Calculated properties

Crystal; Symmetry; measured; Theory; Result
GaAlSb2; P3m1; Al0.5Ga0.5Sb (alloy, F-43m): Knoop hardness = 335 kgf/mm² (polycrystal); PBEsol; "elastic stiffness constant C44 23.01 GPa; VRH Poisson's ratio 0.266; Vickers hardness predicted by an empirical model 4.399 GPa; longitudinal wave velocity of the polycrystalline aggregate 4.330 km/s; polycrystalline transverse sound velocity 2.444 km/s; θD from the mean sound velocity 263.6 K"
Re₂STe₃; P3m1, trigonal; -; rev-vdW-DF2; atomic volume 23 Å³/atom